{"formula": "Pd₄Sn", "sg": "Cmmm", "xc": "r²SCAN", "bulk modulus [GPa]": 146}
{"formula": "Al₂SiTe", "sg": "I-42d", "xc": "r²SCAN, harmonic", "lowest optical phonon at Γ (negative if imaginary) by r2SCAN [cm⁻¹]": 81, "highest phonon at Γ without the LO shift by r2SCAN [cm⁻¹]": 470, "lowest phonon among the waves that double the cell (negative if imaginary) by r2SCAN [cm⁻¹]": 62, "most imaginary phonon (negative, or 0 if there is none) by r2SCAN [cm⁻¹]": 0, "top of the phonon spectrum by r2SCAN [cm⁻¹]": 486, "mean phonon frequency by r2SCAN [cm⁻¹]": 233}
{"formula": "Mn5Si3-type Zr₅Si₃", "sg": "P6₃/mcm", "xc": "LDA", "density [g/cm³]": 6.10, "energy above competing phases [meV/atom]": 31, "states at Fermi level [per eV per atom]": 0.38, "lab value": "density 5.9 g/cm³"}
{"formula": "ZrAg20Au15", "sg": "Pmm2", "xc": "r²SCAN", "volume [Å³/atom]": 17.5}
{"formula": "Pb18TiGeO22", "sg": "I4", "xc": "HSE06+D3", "formation energy [eV/atom]": -1.21}
{"formula": "ZnAl", "sg": "R-3m", "xc": "r²SCAN+D4", "volume [Å³/atom]": 15.0}
{"formula": "cesium magnesium hexacyanoferrate(II)", "sg": "Fm-3m", "xc": "r²SCAN+rVV10", "formation energy [eV/atom]": -0.43}
{"formula": "Sc₃ZrN₄", "sg": "Cmmm", "xc": "r²SCAN", "density [g/cm³]": 5.08, "energy above competing phases [meV/atom]": -1, "cohesive energy [eV/atom]": 6.77, "states at Fermi level [per eV per atom]": 0.15}
{"formula": "LaCoB(001) slab", "sg": "P4/nmm", "xc": "RPBE", "adsorption energy of H by RPBE [eV]": -0.59, "adsorption energy of CO by RPBE [eV]": -1.79, "adsorption energy of H less that of CO by RPBE [eV]": 1.20}
{"formula": "Pt₂Cd(001) slab", "sg": "I4₁/amd", "xc": "RPBE", "surface energy [J/m2]": 0.95}
{"formula": "HfPt₈(211) slab", "sg": "I4/mmm", "xc": "r²SCAN", "work function [eV]": 5.02}
{"formula": "YSb₃Te₆", "sg": "R-3m", "xc": "r²SCAN+rVV10", "bulk modulus [GPa]": 29}
{"formula": "LiCuTe", "sg": "F-43m", "xc": "r²SCAN+rVV10", "density [g/cm³]": 5.90, "energy above competing phases [meV/atom]": 15, "cohesive energy [eV/atom]": 3.36}
{"formula": "Ca₂Ni₃O₈", "sg": "C2/m", "xc": "r²SCAN+U+rVV10", "volume [Å³/atom]": 10.9}
{"formula": "AgCuCdSnSe₄", "sg": "I-4", "xc": "HSE", "computed least direct gap [eV]": 0.72, "computed band gap with spin-orbit coupling [eV]": 0.66}
{"formula": "YSc₂O₄(001) slab", "sg": "Cmmm", "xc": "r²SCAN+rVV10", "surface energy [J/m2]": 0.59}
{"formula": "Ga₂GeSe", "sg": "I-42d", "xc": "vdW-DF-cx", "density [g/cm³]": 5.06, "energy above competing phases [meV/atom]": 13}
{"formula": "Ca₂LaIr(021) slab", "sg": "Pnma", "xc": "r²SCAN+rVV10", "work function [eV]": 2.73}
{"formula": "OsSe2", "sg": "Pa-3", "xc": "r²SCAN", "magnetic moment [μB/atom]": 0.00}
{"formula": "orthorhombic chromium vanadate", "sg": "Cmcm", "xc": "r²SCAN+rVV10", "shear modulus [GPa]": 64, "Young's modulus [GPa]": 160}
{"formula": "beta-PrZnPO", "xc": "HSE", "remark": "4f levels left out", "computed least direct gap [eV]": 1.98}
{"formula": "YZr₃N₄(010) slab", "sg": "Cmmm", "xc": "r²SCAN", "surface energy [J/m2]": 1.47}
{"formula": "NaCuTe2", "sg": "P21/c", "case": "(10-2) surface", "xc": "r²SCAN", "surface energy [J/m2]": 0.23}
{"formula": "NbTe3", "sg": "Cmcm", "xc": "r²SCAN+D4", "magnetic moment [μB/atom]": 0.00}
{"formula": "InCrO₃", "sg": "R3c", "xc": "r²SCAN+rVV10", "volume [Å³/atom]": 10.9}
{"formula": "cubic antiperovskite Mg₃AsN", "xc": "r²SCAN+rVV10", "magnetic moment [μB/atom]": 0.00}
{"formula": "NdAgAs₂", "sg": "P4/nmm", "xc": "r²SCAN", "remark": "4f moments left out", "magnetic moment [μB/atom]": 0.00}
{"formula": "La16OsPd15Sb32", "sg": "I-42m", "xc": "r²SCAN+rVV10", "shear modulus [GPa]": 31, "Young's modulus [GPa]": 82}
{"formula": "LaRhC₂", "sg": "P4₁", "xc": "r²SCAN", "volume [Å³/atom]": 15.2}
{"formula": "LaNi₂Al₃", "sg": "P6/mmm", "xc": "r²SCAN", "formation energy [eV/atom]": -0.59}
{"formula": "GdTe2", "sg": "P4/nmm", "case": "(112) surface", "xc": "r²SCAN", "surface energy [J/m2]": 0.40}
{"formula": "SrV₃O₉", "sg": "C222₁", "xc": "r²SCAN", "density [g/cm³]": 2.89, "energy above competing phases [meV/atom]": 127, "cohesive energy [eV/atom]": 5.68}